Ni2Cu3(10-11) slab in R-3m, film thickness 4.3 Å by DFT (PBE) -> work function Φ 4.8 eV
Lu2YN3 in Immm, (010) surface, 9.6 Å film by DFT (PBEsol) -> CBM depth below vacuum 3.1 eV
TiVSi4 in Amm2 by DFT (PBE) -> average volume per atom 14 A^3/atom
A15 Nb3Ga in Pm-3n, Al substituting for Ga, 25% Al by DFT (PBEsol) -> electronic density of states near the Fermi level (within about 0.4 eV) 1.269 states/eV per atom
ordered Zr0.5Ti0.5Si(010) slab in Pmc21, film thickness 10.4 Å by DFT (PBE) -> surface energy σ 2.3 J m-2
cubic K2SiF6(110) slab in Fm-3m, film thickness 11.5 Å by PET-OMat-S (machine-learned potential) -> surface energy σ 0.2 J m-2
ε-Fe3N, neutral N self-interstitial (N_i), 24-atom host supercell by DFT (PBE) -> electronic density of states near the Fermi level (within about 0.4 eV) 0.932 states/eV per atom, near-E_F spin polarization -45.78 %, total spin magnetic moment of the cell 32.72 μ_B, maximum local spin moment 2.116 μ_B
LaAlO3(100) slab in I4/mcm, film thickness 5.4 Å by DFT (PBE) -> CBM depth below vacuum 2.1 eV
ZrTi3Si8 in Amm2, neutral Si vacancy (next to 6 Si, 4 Ti and 2 Zr), 36-atom cell by revPBE -> electronic density of states near the Fermi level (within about 0.4 eV) 0.309 states/eV per atom
ordered GeS0.5Se0.5 in Pmc21, freestanding sheet, 2 layers thick by rev-vdW-DF2 (remark: doubtful) -> CBM depth below vacuum 3.6 eV
cubic ZrC(001) slab, film thickness 9.3 Å by DFT (PBEsol) -> surface energy σ 1.8 J m-2 [experiment: ZrC (Fm-3m): mean surface energy 0.9 J/m²]
Sn2Si3GeN8 in Pm, Sb substituting for Sn (site 1 of 2), 1 in 4 by DFT (PBEsol) (remark: doubtful: the moment doesn't fit the electron count, so bands are partly filled on this k-mesh) -> theoretical largest E_g near the Fermi energy 1.041 eV, theoretical energy of the lowest unoccupied state relative to the highest occupied state 0.000 eV
TiAl3 in C2/m, Hf substituting for Ti, 1 in 6 by DFT (PBEsol) -> electronic density of states near the Fermi level (within about 0.4 eV) 0.576 states/eV per atom
LiOH, neutral H monovacancy (VH) in a sheet, 24-atom host supercell by WC -> total spin magnetic moment of the cell 1 μ_B, maximum local spin moment 0.901 μ_B
chalcopyrite MgSiAs2 in I-42d, Te substituting for As (TeAs), substitution level 1/16 by rSCAN (remark: doubtful: it includes the strain energy of another functional's geometry) -> substitution energy E_sub 1.3 eV
HfTiCSi in Pmn21 by DFT (r2SCAN) -> electronic density of states near the Fermi level (within about 0.2 eV) 0.332 states/eV per atom